According to PBEsol, a bismuth atom occupying a germanium lattice site in SrMgGe in Pnma (1 in 8) has an energy of substitution of 0.0 eV.
According to HSE06, a calcium atom occupying a palladium lattice site in PdIn in Pm-3m (1 in 16) has an energy of substitution of 1.7 eV.
According to HSE06, a niobium atom occupying a tungsten lattice site (site 1 of 3) in W₃Rh₅ in Amm2 (1 in 12) has an energy of substitution of -1.0 eV.
At the PBEsol level, In substituting for Mo in scheelite-type BaMoO4 in I41/a (1 in 4) shows an energy of substitution of 10.1 eV.
At the SevenNet-l3i5 (machine-learned potential) level, a mercury atom occupying a gallium lattice site (14-fold site) in Ir₃PtGa₄ in P4/mmm (1 in 16) shows an energy of substitution of 1.9 eV.
According to PBEsol, Cd substituting for Ga (6-fold site) in Y3Cu2Ga9 in C2/m (1 in 18) has an energy of substitution of 0.4 eV.
At the PBEsol level, a strontium atom occupying a barium lattice site in Ba₂CuN₂ in I4/mmm (1 in 10) shows an energy of substitution of -0.2 eV.
According to MACE-MPA-0+D3(BJ) (machine-learned potential), Sb substituting for Se in stannite Cu2CdGeSe4 in I-42m (1 in 16) has an energy of substitution of 1.3 eV.